First-principles data

We ran r2SCAN+rVV10 on Ca8 Y1 (space group #139) and found that its shear modulus is 9 GPa and its Young modulus is 24 GPa.

We ran DFT (r2SCAN) on Cr1 O5 V2 (space group #15) and found that its shear modulus is 91 GPa and its Young modulus is 239 GPa.

We ran r2SCAN+rVV10 on B3 Pd7 (space group #186) and found that its shear modulus is 59 GPa and its Young modulus is 162 GPa.

We ran r2SCAN+rVV10 on MgNi2Bi4 (space group Cmcm) and found that its shear modulus is 20 GPa and its Young modulus is 52 GPa.

We ran DFT (r2SCAN) on Ba3Pt4Bi4 (space group Immm) and found that its shear modulus is 17 GPa and its Young modulus is 47 GPa.

We ran DFT (r2SCAN) on Al1 Hf1 Ni1 (space group #189) and found that its shear modulus is 79 GPa and its Young modulus is 203 GPa.

When Hf1 Re1 Ti1 (space group #129) is calculated with DFT (r2SCAN), the shear modulus is 70 GPa and the Young modulus is 182 GPa.

We ran DFT (r2SCAN) on Hf15 O32 Sn1 (space group #1) and found that its shear modulus is 98 GPa and its Young modulus is 254 GPa.